Simulation summary

* Ta$_4$MoC$_4$ (tantalum molybdenum carbide) in I4/m, (001) surface plane: the study of adsorption in BEEF-vdW (on RPBE's structures) standard deviation of the hydrogen adsorption energy over the BEEF-vdW ensemble 0.08 eV
* (100) B2 nickel monosilicide surface in Pm$\bar{3}$m: the study of adsorption in BEEF-vdW (on RPBE's structures) standard deviation of the hydrogen adsorption energy over the BEEF-vdW ensemble 0.14 eV, standard deviation of the sulfur adsorption energy over the BEEF-vdW ensemble 0.25 eV, σ$_{BEEF}$-vdW(ΔE$_{ads}$(H) − ΔE$_{ads}$(S)) 0.21 eV
* (100) A15 niobium-three-tin surface in Pm$\bar{3}$n: the study of adsorption in BEEF-vdW (on RPBE's structures) standard deviation of the hydrogen adsorption energy over the BEEF-vdW ensemble 0.06 eV, σ(E$_{ads}$) of OH from the BEEF-vdW ensemble 0.23 eV, BEEF-vdW error estimate for the adsorption energy of H relative to that of OH 0.21 eV
* CuRu$_2$O$_6$ (copper ruthenium oxide) in P321, (10$\bar{1}$0) surface plane: the study of adsorption in BEEF-vdW (on RPBE's structures) standard deviation of the hydrogen adsorption energy over the BEEF-vdW ensemble 0.16 eV, standard deviation of the sulfur adsorption energy over the BEEF-vdW ensemble 0.37 eV, σ$_{BEEF}$-vdW(ΔE$_{ads}$(H) − ΔE$_{ads}$(S)) 0.28 eV